Calculated properties

At the r2SCAN-L level, a neutral Ti-on-Ga antisite in MgTiGa2 [P4/mmm, tetragonal] (supercell size: 32 atoms, reference: pure elements) (remark: doubtful: it includes the strain energy of another functional's geometry) shows a formation energy of 0.79 eV.

According to PET-OMat-S (machine-learned potential), a neutral Ir-on-Ni antisite (site 6 of 7) in IrNi14Ga [Amm2, orthorhombic] (supercell size: 48 atoms, reference: pure elements) has a formation energy of 0.39 eV.

At the rev-vdW-DF2 level, a neutral vanadium-on-Ge antisite in V6IrGe [Pm-3, cubic] (supercell size: 32 atoms, reference: pure elements) (remark: doubtful: it includes the strain energy of another functional's geometry) shows a formation energy of 0.66 eV.

According to MACE-MPA-0 (machine-learned potential), a neutral Te-on-In antisite in BaIn2Te4 [I422, tetragonal] (supercell size: 28 atoms, reference: pure elements) has a formation energy of 1.69 eV.